At the MACE-MPA-0 (machine-learned potential) level, a neutral N vacancy (next to 3 Nb and 3 Ta) in TiTaNb2N4 [P3m1] (32-atom cell, from the pure elements) shows a formation energy of 3.32 eV. At the r2SCAN level, the neutral C vacancy (VC) (next to 4 Ge) in GeSiC$_{2}$ [P3m1, #156] (pure-element reservoirs, 32-atom supercell) (remark: doubtful: it includes the strain energy of another functional's geometry) shows a formation energy of 2.42 eV. At the PBEsol level, a neutral In-on-Te antisite in InTe [Fm-3m] (32-atom cell, In-rich) shows a formation energy of 0.15 eV. According to PBEsol, a neutral Al interstitial in wurtzite AlAs [P63mc] (36-atom cell, Al-rich) has a formation energy of 2.79 eV.